First-principles data

1. Cu2AuSn (space group Cmmm), on the lattice of Cu2InSn: PBEsol computed band gap 0.00 eV
2. CsVAs2O7 (space group C2), +4.5% biaxial strain in the (010) plane: CAM-B3LYP computed band gap 6.73 eV
3. Cr2Nb2TaN5 (space group Imm2, No. 44), P = 15 GPa: HISS computed band gap 0.00 eV
4. CuPdLa2O6 (space group R-3, No. 148), +2% (0001) biaxial strain: LDA computed band gap 0.00 eV
5. ordered GaP0.5As0.5 (space group R-3m, No. 166): WC computed band gap 0.35 eV [experimental value: GaP0.5As0.5 (alloy, F-43m): band gap = 2.05 eV]
6. Pt2Co9Fe (space group P3m1, No. 156): HSE03 (remark: doubtful: the cell isn't fully relaxed) computed band gap 0.00 eV
7. Al4NSb3 (space group Cm): PBEsol computed band gap 0.00 eV
8. Fe2Si8As3P5 (space group P1, No. 1), 53% unlike-species pairs, P1 ordering: HSEsol computed band gap 1.77 eV